Simulation summary

Compound, Space group, System, Theory, Remark, VBM depth below vacuum [eV]
VCoO4 (110) surface, No. 63, 13.5 Å film, DFT-HSE06, doubtful, 6.19